We ran r2SCAN+rVV10 on polar orthorhombic (Pca21) HfO2 with Be on 3.12% of the cation sites and compensating vacancies on 1.56% of the O sites ((111) film at +2% biaxial strain, one quasi-random Hf31BeO63 cell, uniform polarization reversal through the tetragonal structure) (remark: the tetragonal structure is distorted) and found that its average anion displacement during polarization switching, measured against the cations is 0.488 Å and its effective charge per anion over the polarisation reversal path is -1.93 e.